Calculated properties

Within PBEsol, Mg3ZnSi2O8 (space group Cm) (+1% uniaxial strain along [001]) is found to have an atomic volume of 9 Å^3/atom.